[PBEsol on HSE06 geometries] zinc monoxide, Zn-site Mn, charge +1, spin 2, about Cs symmetry, nucleus: Zn with 4 O at 1.95 to 2.00 Å, 3.32 Å from the atom with the most spin, mean of 2 alike (remark: the isotropic part lacks core polarization): ⁶⁷Zn isotropic hyperfine interaction A_iso = 3.25 MHz, ⁶⁷Zn anisotropic hyperfine constant b (A∥ = a + 2b) = 0.26 MHz